First-principles data

- gallium monoarsenide, oxygen-nitrogen pair (O_As–N_As), charge 0, spin 1/2, about Cs symmetry, nucleus: As with 4 Ga at 2.45 to 2.48 Å, 5.65 Å from the atom with the most spin: PBEsol on HSE06 geometries (remark: this charge is never the stable one) quadrupole coupling eQVzz/h of ⁷⁵As 18.9 MHz, net spin on the atom (in its Voronoi cell) 0.017 electrons